Simulation summary

* Sr$_3$PtGa$_3$Ge$_2$ (P31m): r2SCAN+rVV10 average DOS within approximately ±0.4 eV of the Fermi level 0.376 states/eV per atom
* Mg$_2$Cd$_3$Te$_5$ (C2), (100) slab, 20.4 Å slab: r2SCAN valence band maximum below the vacuum level 5.48 eV
* Co2Cu2Al (I4/mmm): SevenNet-l3i5 (machine-learned potential) (remark: doubtful: it relaxed to a cell whose proportions differ from the given one's by over 8%) isotropic shear modulus μ (Hill approximation) 66.01 GPa, E$_{Hill}$ 174.9 GPa, c$_{11}$ 204.9 GPa, c$_{12}$ 156.8 GPa, c$_{13}$ 146.6 GPa, c$_{33}$ 189.2 GPa
* MgGa$_5$ (R32), neutral Ga monovacancy ($\mathrm{V_{Ga}}$) (next to 10 Ga and 2 Mg), supercell of 24 atoms: LDA average DOS within approximately ±0.4 eV of the Fermi level 0.380 states/eV per atom
* ZnHfN$_2$ (P3m1), C substituting for N ($\mathrm{C_{N}}$) (6-fold site), 1 out of 18: optB86b-vdW (remark: doubtful: it includes the strain energy of another functional's geometry) ΔE$_{sub}$ 3.21 eV
* Y8InSe4 (I4/m), (101) surface, 7.5 Å film: HISS calculated energy band gap 0.00 eV
* Hf$_4$S$_7$Se (Cm), two-dimensional (2D) nanosheet, N = 2 layers: HSE06+D3(BJ) calculated energy band gap 1.83 eV
* Au2Ag3Zn6, (001) film, about 10 Å thick (on the ordered crystal's own axes): PBEsol work function Φ 4.62 eV